We ran transition-state theory on ωB97M-V//r2SCAN+rVV10 on the reaction MoO2Cl2 → MoO2Cl* + Cl* (with one of the surface's O pulled off it and onto the Mo in the product's settled form) on amorphous HfO2 with 6.7 F per nm² (1.19 nm² cell, gas at 10 Pa) (remark: r2SCAN+rVV10 missed its lab check on sticking probabilities; includes a rearrangement of the surface; one patch of a glass that a learned potential made; the product can fall back, so it assumes a further step that takes 1 s; the slab has a lower form) and found that its log₁₀ of the net reaction rate per surface site (s⁻¹) at 150 °C, side reactions ignored is 4.3, its log₁₀ of the net reaction rate per surface site (s⁻¹) at 250 °C, side reactions ignored is 4.2, its log₁₀ of the net reaction rate per surface site (s⁻¹) at 350 °C, side reactions ignored is 2.4 and its log₁₀ of the net reaction rate per surface site (s⁻¹) at 450 °C, side reactions ignored is 0.2.
We ran transition-state theory on optB88-vdW//r2SCAN+rVV10 on the reaction [C6H6N]* + Si(OH)(OtBu)3 → OH* + [C6H6N]Si(OtBu)3* (Si(OH)(OtBu)3 = tris(tert-butoxy)(hydroxy)silane) at a full inhibitor layer of aniline (bound by aniline → C6H6N* + ½ H2; 1.9 per nm²) on Ru (0001), bare (lateral cell area 1.57 nm², under 10 Pa of gas) (remark: not checked against measurements; an unconfirmed saddle; the product can fall back, so it assumes a further step that takes 1 s; with estimated vibrations) and found that its log₁₀ of the net reaction rate per surface site (s⁻¹) at 150 °C, side reactions ignored is -9.9, its log₁₀ of the net reaction rate per surface site (s⁻¹) at 250 °C, side reactions ignored is -8.4 and its log₁₀ of the net reaction rate per surface site (s⁻¹) at 350 °C, side reactions ignored is -9.3.
When the reaction [C8H18O3P]* + Mo(CO)6 → [C8H18O3P]Mo(CO)5* + CO at a full inhibitor layer of octylphosphonic acid (bound by OctPO3H2 + OH* → PC8H18O3* + H2O; 4.1 per nm²), less one molecule per cell, on amorphous SiO2 with 4.1 OH per nm² (1.45 nm² cell, gas at 10 Pa) is calculated with transition-state theory on HSE06-D3(BJ)//r2SCAN+rVV10 (remark: not checked against measurements; an unconfirmed saddle; one patch of a glass that a learned potential made; the reference layer relaxed to a lower form; the separated products may be too high; the slab has a lower form; with estimated vibrations), the log₁₀ of the net reaction rate per surface site (s⁻¹) at 150 °C, side reactions ignored is -19.8, the log₁₀ of the net reaction rate per surface site (s⁻¹) at 250 °C, side reactions ignored is -16.1 and the log₁₀ of the net reaction rate per surface site (s⁻¹) at 350 °C, side reactions ignored is -13.6.
When the reaction Ru(tmm)(CO)3 → Ru(tmm)(CO)2* + CO (Ru(tmm)(CO)3 = tricarbonyl(trimethylenemethane)ruthenium) on (111)-oriented TiN terminated by a full monolayer of NH instead of the next plane of nitrogen (lateral cell area 0.93 nm², under 10 Pa of gas) is calculated with transition-state theory on r2SCAN+rVV10 (remark: this method missed its lab check on sticking probabilities; a product has no bond to the surface, and might desorb), the log₁₀ of the net reaction rate per surface site (s⁻¹) at 150 °C, side reactions ignored is -13.6, the log₁₀ of the net reaction rate per surface site (s⁻¹) at 250 °C, side reactions ignored is -10.8, the log₁₀ of the net reaction rate per surface site (s⁻¹) at 350 °C, side reactions ignored is -8.9 and the log₁₀ of the net reaction rate per surface site (s⁻¹) at 450 °C, side reactions ignored is -7.5.
We ran transition-state theory on r2SCAN+rVV10 on the reaction Mo(CO)6 → Mo(CO)6* (between the inhibitors) at a full inhibitor layer of (dimethylamino)dimethyl(octyl)silane (bound by SiMe2(nOct)(NMe2) → SiC11H26N* + CH3*; 1.3 per nm²) on bare W(110) (1.48 nm² cell, gas at 10 Pa) (remark: not checked against measurements; from a constrained structure, not a true saddle; the inhibitors move aside, over an unknown barrier; the top may be a constrained point on the way into the layer; with estimated vibrations) and found that its log₁₀ of the net reaction rate per surface site (s⁻¹) at 150 °C, side reactions ignored is -0.3, its log₁₀ of the net reaction rate per surface site (s⁻¹) at 250 °C, side reactions ignored is -0.3 and its log₁₀ of the net reaction rate per surface site (s⁻¹) at 350 °C, side reactions ignored is -0.3.
We ran transition-state theory on rev-vdW-DF2//r2SCAN+rVV10 on the reaction Ru(EtCp)2 → C14H17Ru* + H* (by C-H scission; Ru(EtCp)2 = bis(ethylcyclopentadienyl)ruthenium) at a full inhibitor layer of thiophene (bound by thiophene → C4H3S* + ½ H2; 4.7 per nm²) on Cu (111), bare (lateral cell area 1.48 nm², under 10 Pa of gas) (remark: not checked against measurements; a higher saddle may lie on the way; an unconfirmed saddle; assumes that the H is carried off; the inhibitors move aside, over an unknown barrier; with estimated vibrations) and found that its log₁₀ of the net reaction rate per surface site (s⁻¹) at 150 °C, side reactions ignored is -25.9, its log₁₀ of the net reaction rate per surface site (s⁻¹) at 250 °C, side reactions ignored is -21.0 and its log₁₀ of the net reaction rate per surface site (s⁻¹) at 350 °C, side reactions ignored is -17.7.
When the reaction MoO2Cl2 → MoO2Cl* + Cl* at a full inhibitor layer of (dimethylamino)trimethylsilane (bound by SiMe3(NMe2) + H* → SiC3H9* + C2H7N; 2.8 per nm²) on (0001)-oriented wurtzite ZnO with a hydroxyl-terminated surface carrying 5.6 bridged OH groups/nm² (lateral cell area 1.44 nm², under 10 Pa of gas) is calculated with transition-state theory on optB88-vdW//r2SCAN+rVV10 (remark: not checked against measurements; a product has no bond to the surface, and might desorb; a surface atom is drawn up, over an unknown barrier; from a constrained structure, not a true saddle; the polar slab has an unscreened field; the product can fall back, so it assumes a further step that takes 1 s; the top may be a constrained point on the way into the layer; with estimated vibrations), the log₁₀ of the net reaction rate per surface site (s⁻¹) at 250 °C, side reactions ignored is -8.5, the log₁₀ of the net reaction rate per surface site (s⁻¹) at 400 °C, side reactions ignored is -9.7 and the log₁₀ of the net reaction rate per surface site (s⁻¹) at 550 °C, side reactions ignored is -10.4.